DFT results

PBEsol gives randomly distributed Al vacancies in tetragonal TiAl (space group P4/mmm, no. 123) (Al-site fraction 6%, overall site fraction 2.9/100) a Fermi-level DOS per atom of 0.94 states/(eV atom).

r2SCAN on PBEsol geometries predicts that randomly placed interstitial O atoms in NiSi2 (space group Fm-3m) (12.1 per 100 lattice sites) (remark: many defects may have changed form on relaxing; not fully relaxed) has a Fermi-level DOS per atom of 0.23 states/(eV atom).

RPBE on rescaled r2SCAN geometries predicts that a freestanding nanowire (growth direction [110], diameter 0.98 nm) of cubic RuAl (space group Pm-3m, no. 221) (24-atom Al12Ru12 repeat unit) has a Fermi-level DOS per atom of 0.794 states/(eV atom).

r2SCAN on PBEsol geometries predicts that randomly distributed substitutional Mo on Si sites in tetragonal MoSi2 (space group I4/mmm, no. 139) (Si-site fraction 5%, overall site fraction 3.2/100) (remark: run without spin, though such a defect may be magnetic) has a Fermi-level DOS per atom of 0.21 states/(eV atom).

PBEsol gives randomly distributed substitutional Si on Mo sites in tetragonal Mo2N (space group I41/amd, no. 141) (Mo-site fraction 5%, overall site fraction 3.1/100) (remark: the perfect host distorts too; even the perfect host changes shape in PBEsol, so it may not keep this structure) a Fermi-level DOS per atom of 0.57 states/(eV atom).

RPBE on rescaled r2SCAN geometries gives a free-standing 0.71 nm thick (111) film of Al3Sc (space group Pm-3m) (3 atomic layers, with 3.5 Cl atoms/nm² adsorbed in an ordered layer on the top face) an electronic density of states D(EF) per atom of the conducting material of 0.526 states/(eV atom).

r²SCAN gives a free-standing (111) nanofilm (thickness 1.12 nm) of cubic CoSi2 (space group Fm-3m, no. 225) (11 atomic layers, symmetric Si termination, as-cut d12 = 1.53 Å to the subsurface Si layer) a Fermi-level DOS per atom of 0.396 states/(eV atom).

RPBE on rescaled r2SCAN geometries gives a free-standing (001) nanofilm (thickness 0.85 nm) of orthorhombic TiSi2 (space group Fddd, no. 70) (a < b < c, 4 atomic layers thick) a Fermi-level DOS per atom of 0.769 states/(eV atom).

LDA on PBEsol geometries predicts that randomly placed Al atoms on Ni sites in Ni2Al3 (space group P-3m1) (12.0 per 100 lattice sites, or 30% of the Ni sites) (remark: many defects may have changed form on relaxing) has a Fermi-level DOS per atom of 0.33 states/(eV atom).

LDA on PBEsol geometries predicts that C atoms randomly occupying interstitial sites in cubic NiAl (space group Pm-3m, no. 221) (2.8 for every 100 lattice sites, starting position chosen with an ML potential) (remark: the interstitials may not be on their most stable site; many interstitials left their starting site) has a Fermi-level DOS per atom of 0.36 states/(eV atom).

PBEsol on rescaled r2SCAN geometries gives a freestanding nanowire (growth direction [2-1-10], diameter 0.95 nm) of hexagonal MoP (space group P-6m2, no. 187) (16-atom Mo8P8 repeat unit) a Fermi-level DOS per atom of 0.739 states/(eV atom).

r2SCAN on PBEsol geometries gives non-crystalline AuAl (quenched from the melt) (remark: a learned potential made the glass) a DOS(EF) of 0.27 states/(eV atom) and an energy above the P21/m crystal of 0.113 eV/atom.